Within GGA-PBEsol, Ba3Sr2Sc4NbO13 (P4/mmm) is found to have a net spin moment of 0.0 μB per atom.

Within r²SCAN, YPtAs (P63/mmc) is found to have a net spin moment of 0.0 μB per atom.

Within r²SCAN, LaPd2Sn (Pmma) is found to have a net spin moment of 0.0 μB per atom.

Within HSE, ZnSc2O4 spinel is found to have a net spin moment of 0.0 μB per atom.